Relaxed structures from a DFT study of CuI adsorbed on Al-terminated θ-CuAl2(001) precovered with 19.2 H per nm²

They can include metastable forms and reference structures, such as a clean host or a free molecule. Learned potentials proposed many of the starting structures, and made any amorphous part.

A slab (Al64Cu25H28I), relaxed in rev-vdW-DF2 with the first 48 atoms held:
118
Lattice="12.0884 0 0 0 12.0884 0 0 0 22.5" pbc="T T F"
Al 3.979 0.957 6
Al 10.023 0.957 6
Al 0.957 2.065 6
Al 7.001 2.065 6
Al 5.088 3.979 6
Al 11.132 3.979 6
Al 2.065 5.088 6
Al 8.11 5.088 6
Al 3.979 7.001 6
Al 10.023 7.001 6
Al 0.957 8.11 6
Al 7.001 8.11 6
Al 5.088 10.023 6
Al 11.132 10.023 6
Al 2.065 11.132 6
Al 8.11 11.132 6
Cu 0 0 7.218
Cu 6.044 0 7.218
Cu 3.022 3.022 7.218
Cu 9.066 3.022 7.218
Cu 0 6.044 7.218
Cu 6.044 6.044 7.218
Cu 3.022 9.066 7.218
Cu 9.066 9.066 7.218
Al 2.065 0.957 8.435
Al 8.11 0.957 8.435
Al 5.088 2.065 8.435
Al 11.132 2.065 8.435
Al 0.957 3.979 8.435
Al 7.001 3.979 8.435
Al 3.979 5.088 8.435
Al 10.023 5.088 8.435
Al 2.065 7.001 8.435
Al 8.11 7.001 8.435
Al 5.088 8.11 8.435
Al 11.132 8.11 8.435
Al 0.957 10.023 8.435
Al 7.001 10.023 8.435
Al 3.979 11.132 8.435
Al 10.023 11.132 8.435
Cu 0 0 9.653
Cu 6.044 0 9.653
Cu 3.022 3.022 9.653
Cu 9.066 3.022 9.653
Cu 0 6.044 9.653
Cu 6.044 6.044 9.653
Cu 3.022 9.066 9.653
Cu 9.066 9.066 9.653
Al 10.23 1.162 10.938
Al 0.985 2.041 10.885
Al 7.016 2.046 10.907
Al 5.07 3.996 10.904
Al 11.128 3.983 10.857
Al 1.884 4.899 10.893
Al 4.19 7.21 10.948
Al 10.241 7.205 10.918
Al 0.962 8.106 10.868
Al 11.108 10.048 10.903
Al 4.198 1.192 10.952
Al 7.889 4.846 10.95
Al 7.234 7.873 10.963
Al 4.847 10.265 10.964
Al 1.824 10.917 10.956
Al 7.902 10.927 10.956
H 6.041 9.068 11.16
H 3.048 12.061 11.219
H 3.036 6.05 11.288
H 9.035 6.066 11.262
H 9.064 12.087 11.263
Cu 0 0.009 12.184
Cu 6.046 0.018 12.204
Cu 3.035 3.016 12.18
Cu 9.062 3.011 12.184
Cu 6.041 6.018 12.205
Cu 12.086 6.047 12.151
Cu 3.003 9.072 12.204
Cu 9.082 9.065 12.218
Al 10.25 4.798 13.39
Al 1.855 7.27 13.405
Al 1.809 1.206 13.478
Al 7.839 1.224 13.496
Al 10.864 1.794 13.537
Al 1.271 4.16 13.453
Al 4.261 4.815 13.498
Al 7.834 7.238 13.537
Al 4.828 7.835 13.547
Al 10.83 7.889 13.54
H 6.011 9.094 13.507
Al 7.266 10.293 13.544
Al 10.278 10.9 13.475
H 9.05 0.002 13.576
Al 4.832 1.796 13.554
H 6.029 3.037 13.61
H 12.05 3.051 13.572
Al 7.269 4.225 13.558
H 2.992 5.986 13.571
H 9.118 6.089 13.641
Al 1.198 10.295 13.555
Al 4.236 10.873 13.55
H 3.023 12.087 13.576
H 0.071 8.979 13.656
Cu 0.089 5.937 14.753
H 10.843 4.684 14.934
H 1.448 1.618 14.98
H 7.505 1.605 15.01
H 4.532 4.453 15.03
H 1.347 7.224 14.984
H 4.429 7.49 15.05
H 7.351 7.63 15.002
H 10.73 10.606 14.974
H 4.441 1.449 15.058
H 10.513 1.475 15.057
H 7.668 4.608 15.055
H 1.267 4.701 15.056
H 4.601 10.498 15.053
H 1.577 10.633 15.066
H 7.624 10.61 15.063
I 10.548 7.614 16.14

A slab (Al64Cu25H28I), relaxed in rev-vdW-DF2 with the first 48 atoms held:
118
Lattice="12.0884 0 0 0 12.0884 0 0 0 22.5" pbc="T T F"
Al 3.979 0.957 6
Al 10.023 0.957 6
Al 0.957 2.065 6
Al 7.001 2.065 6
Al 5.088 3.979 6
Al 11.132 3.979 6
Al 2.065 5.088 6
Al 8.11 5.088 6
Al 3.979 7.001 6
Al 10.023 7.001 6
Al 0.957 8.11 6
Al 7.001 8.11 6
Al 5.088 10.023 6
Al 11.132 10.023 6
Al 2.065 11.132 6
Al 8.11 11.132 6
Cu 0 0 7.218
Cu 6.044 0 7.218
Cu 3.022 3.022 7.218
Cu 9.066 3.022 7.218
Cu 0 6.044 7.218
Cu 6.044 6.044 7.218
Cu 3.022 9.066 7.218
Cu 9.066 9.066 7.218
Al 2.065 0.957 8.435
Al 8.11 0.957 8.435
Al 5.088 2.065 8.435
Al 11.132 2.065 8.435
Al 0.957 3.979 8.435
Al 7.001 3.979 8.435
Al 3.979 5.088 8.435
Al 10.023 5.088 8.435
Al 2.065 7.001 8.435
Al 8.11 7.001 8.435
Al 5.088 8.11 8.435
Al 11.132 8.11 8.435
Al 0.957 10.023 8.435
Al 7.001 10.023 8.435
Al 3.979 11.132 8.435
Al 10.023 11.132 8.435
Cu 0 0 9.653
Cu 6.044 0 9.653
Cu 3.022 3.022 9.653
Cu 9.066 3.022 9.653
Cu 0 6.044 9.653
Cu 6.044 6.044 9.653
Cu 3.022 9.066 9.653
Cu 9.066 9.066 9.653
Al 1.92 10.993 10.803
Al 10.216 1.152 10.94
Al 7.022 2.044 10.929
Al 5.069 3.991 10.919
Al 1.847 4.867 10.941
Al 4.141 7.136 10.868
Al 0.948 8.122 10.882
Al 11.108 10.05 10.931
Al 4.905 10.231 10.907
Al 4.252 1.231 10.958
Al 1.192 1.838 10.968
Al 10.886 4.208 10.962
Al 7.863 4.829 10.964
Al 10.257 7.243 10.957
Al 7.249 7.862 10.958
Al 7.908 10.926 10.953
H 12.082 3.018 11.199
H 9.059 6.041 11.187
H 3.064 0.042 11.283
H 2.99 6.025 11.323
H 6.071 9.059 11.251
H 9.068 12.079 11.284
Cu 3.033 9.054 12.137
Cu 6.046 0.007 12.234
Cu 3.033 3.026 12.218
Cu 9.047 3.008 12.212
Cu 6.047 6.009 12.201
Cu 12.065 6.043 12.219
Cu 9.083 9.066 12.232
Cu 0.001 12.067 12.206
Al 1.107 10.13 13.217
Al 1.765 7.145 13.421
Al 4.919 7.805 13.392
Al 1.799 1.197 13.542
Al 7.845 1.22 13.521
Al 10.848 1.788 13.533
Al 1.227 4.22 13.545
Al 4.265 4.792 13.517
Al 7.306 10.302 13.549
Al 4.235 10.896 13.499
H 3.024 0.004 13.56
Al 4.829 1.816 13.563
H 0.001 3.001 13.566
H 6.017 3.055 13.625
Al 7.271 4.223 13.571
Al 10.27 4.804 13.554
H 3.037 6.018 13.56
H 9.056 6.025 13.582
Al 7.859 7.247 13.553
Al 10.84 7.823 13.561
H 5.976 9.154 13.638
Al 10.296 10.865 13.556
H 9.06 12.077 13.567
H 12.074 9.031 13.854
Cu 2.989 8.842 14.651
H 4.269 7.691 14.928
H 10.521 1.421 15.047
H 7.484 1.582 15.034
H 7.411 7.612 15.041
H 1.751 7.777 15.036
H 1.44 1.481 15.069
H 4.438 1.524 15.075
H 10.645 4.446 15.059
H 4.587 4.546 15.061
H 1.549 4.638 15.05
H 7.625 4.615 15.073
H 10.491 7.444 15.073
H 7.604 10.645 15.076
H 10.631 10.555 15.084
I 4.042 10.655 16.145

A slab (Al64Cu25H28I), relaxed in rev-vdW-DF2 with the first 48 atoms held:
118
Lattice="12.0884 0 0 0 12.0884 0 0 0 22.5" pbc="T T F"
Al 3.979 0.957 6
Al 10.023 0.957 6
Al 0.957 2.065 6
Al 7.001 2.065 6
Al 5.088 3.979 6
Al 11.132 3.979 6
Al 2.065 5.088 6
Al 8.11 5.088 6
Al 3.979 7.001 6
Al 10.023 7.001 6
Al 0.957 8.11 6
Al 7.001 8.11 6
Al 5.088 10.023 6
Al 11.132 10.023 6
Al 2.065 11.132 6
Al 8.11 11.132 6
Cu 0 0 7.218
Cu 6.044 0 7.218
Cu 3.022 3.022 7.218
Cu 9.066 3.022 7.218
Cu 0 6.044 7.218
Cu 6.044 6.044 7.218
Cu 3.022 9.066 7.218
Cu 9.066 9.066 7.218
Al 2.065 0.957 8.435
Al 8.11 0.957 8.435
Al 5.088 2.065 8.435
Al 11.132 2.065 8.435
Al 0.957 3.979 8.435
Al 7.001 3.979 8.435
Al 3.979 5.088 8.435
Al 10.023 5.088 8.435
Al 2.065 7.001 8.435
Al 8.11 7.001 8.435
Al 5.088 8.11 8.435
Al 11.132 8.11 8.435
Al 0.957 10.023 8.435
Al 7.001 10.023 8.435
Al 3.979 11.132 8.435
Al 10.023 11.132 8.435
Cu 0 0 9.653
Cu 6.044 0 9.653
Cu 3.022 3.022 9.653
Cu 9.066 3.022 9.653
Cu 0 6.044 9.653
Cu 6.044 6.044 9.653
Cu 3.022 9.066 9.653
Cu 9.066 9.066 9.653
Al 4.2 1.183 10.942
Al 10.236 1.156 10.931
Al 0.985 2.038 10.889
Al 7.015 2.032 10.906
Al 5.07 3.97 10.9
Al 11.136 3.978 10.851
Al 1.885 4.893 10.893
Al 7.934 4.883 10.881
Al 4.184 7.2 10.919
Al 10.252 7.223 10.922
Al 0.969 8.1 10.861
Al 11.13 10.057 10.877
Al 7.91 10.928 10.949
Al 4.877 10.232 10.958
Al 1.837 10.922 10.952
Al 7.304 7.817 11.145
H 6.061 9.017 11.119
H 3.049 12.065 11.238
H 9.062 0.007 11.273
H 3.025 6.052 11.286
H 9.033 6.099 11.301
Cu 12.083 6.04 12.148
Cu 0.005 0.003 12.182
Cu 3.025 3.001 12.189
Cu 9.063 2.996 12.178
Cu 6.001 5.969 12.175
Cu 3.001 9.066 12.194
Cu 9.143 9.11 12.176
Cu 6.048 12.082 12.213
Al 7.178 4.024 13.336
Al 1.245 4.142 13.445
Al 10.242 4.792 13.372
Al 1.83 7.276 13.402
Al 1.798 1.182 13.479
Al 7.842 1.151 13.506
Al 10.858 1.769 13.539
Al 4.214 4.791 13.506
H 3.014 6.031 13.549
Al 4.788 7.821 13.513
H 5.995 9.057 13.517
Al 7.288 10.182 13.513
Al 1.19 10.274 13.548
Al 4.236 10.841 13.547
Al 10.301 10.871 13.485
H 3.062 0.018 13.576
H 9.114 0.019 13.595
Al 4.782 1.724 13.559
H 12.02 3.05 13.569
H 9.227 6.216 13.575
Al 10.782 7.881 13.552
H 0.068 8.954 13.662
H 5.927 3.042 13.824
Al 7.601 6.615 13.911
H 7.583 4.946 14.707
Cu 0.088 5.935 14.743
H 10.788 4.688 14.928
H 1.43 1.609 14.976
H 7.532 1.616 15.006
H 1.248 4.692 15.048
H 1.349 7.219 14.988
H 4.467 7.473 15.035
H 1.595 10.636 15.047
H 7.65 10.559 15.02
H 10.769 10.618 14.988
H 4.43 1.434 15.086
H 10.517 1.496 15.07
H 4.504 4.532 15.055
H 7.354 7.594 15.131
H 4.589 10.473 15.054
I 10.559 7.605 16.16

A slab (Al64Cu24H28), relaxed in rev-vdW-DF2 with the first 48 atoms held:
116
Lattice="12.0884 0 0 0 12.0884 0 0 0 22.5" pbc="T T F"
Al 3.979 0.957 6
Al 10.023 0.957 6
Al 0.957 2.065 6
Al 7.001 2.065 6
Al 5.088 3.979 6
Al 11.132 3.979 6
Al 2.065 5.088 6
Al 8.11 5.088 6
Al 3.979 7.001 6
Al 10.023 7.001 6
Al 0.957 8.11 6
Al 7.001 8.11 6
Al 5.088 10.023 6
Al 11.132 10.023 6
Al 2.065 11.132 6
Al 8.11 11.132 6
Cu 0 0 7.218
Cu 6.044 0 7.218
Cu 3.022 3.022 7.218
Cu 9.066 3.022 7.218
Cu 0 6.044 7.218
Cu 6.044 6.044 7.218
Cu 3.022 9.066 7.218
Cu 9.066 9.066 7.218
Al 2.065 0.957 8.435
Al 8.11 0.957 8.435
Al 5.088 2.065 8.435
Al 11.132 2.065 8.435
Al 0.957 3.979 8.435
Al 7.001 3.979 8.435
Al 3.979 5.088 8.435
Al 10.023 5.088 8.435
Al 2.065 7.001 8.435
Al 8.11 7.001 8.435
Al 5.088 8.11 8.435
Al 11.132 8.11 8.435
Al 0.957 10.023 8.435
Al 7.001 10.023 8.435
Al 3.979 11.132 8.435
Al 10.023 11.132 8.435
Cu 0 0 9.653
Cu 6.044 0 9.653
Cu 3.022 3.022 9.653
Cu 9.066 3.022 9.653
Cu 0 6.044 9.653
Cu 6.044 6.044 9.653
Cu 3.022 9.066 9.653
Cu 9.066 9.066 9.653
Al 10.111 7.05 10.738
Al 10.235 1.173 10.947
Al 0.982 2.043 10.902
Al 7.023 2.044 10.907
Al 5.06 4.004 10.908
Al 11.115 3.983 10.909
Al 1.868 4.877 10.93
Al 0.975 8.089 10.898
Al 11.106 10.045 10.898
Al 7.9 10.944 10.942
Al 4.2 1.208 10.955
Al 7.865 4.824 10.953
Al 4.184 7.21 10.958
Al 7.207 7.883 10.968
Al 4.835 10.277 10.972
Al 1.831 10.929 10.957
H 9.066 0.007 11.244
H 3.025 6.048 11.246
H 6.035 9.086 11.173
H 3.057 12.067 11.203
H 8.99 6.019 11.398
Cu 6.041 0.03 12.198
Cu 12.081 0 12.193
Cu 3.018 3.025 12.182
Cu 9.069 3.028 12.194
Cu 0.003 6.03 12.155
Cu 6.042 6.025 12.21
Cu 2.993 9.065 12.211
Cu 9.066 9.079 12.172
Al 11.104 8.081 12.996
H 3.038 0.022 13.548
Al 1.8 1.217 13.488
Al 7.836 1.238 13.504
Al 10.862 1.81 13.543
Al 1.216 4.229 13.529
Al 4.242 4.811 13.505
Al 10.285 4.862 13.482
H 3.044 6.044 13.524
Al 1.82 7.242 13.535
Al 7.883 7.266 13.539
Al 4.818 7.838 13.542
H 6.035 9.07 13.524
Al 1.219 10.298 13.549
Al 7.251 10.302 13.53
Al 10.266 10.904 13.532
H 9.025 12.084 13.524
Al 4.819 1.81 13.562
H 6.044 3.026 13.59
H 12.082 3.022 13.59
Al 7.263 4.242 13.574
Al 4.225 10.88 13.555
H 9.102 6.088 13.668
H 12.085 9.067 13.941
H 10.487 1.427 15.041
H 1.457 1.589 15
H 7.5 1.589 15.023
H 4.569 4.448 15.022
H 10.692 4.546 14.995
H 1.588 4.632 15.022
H 7.535 7.691 15.035
H 4.623 10.51 15.05
H 7.627 10.641 15.037
H 1.611 10.698 15.043
H 4.453 1.446 15.067
H 7.629 4.601 15.081
H 1.475 7.537 15.061
H 4.467 7.49 15.054
H 10.586 10.577 15.057
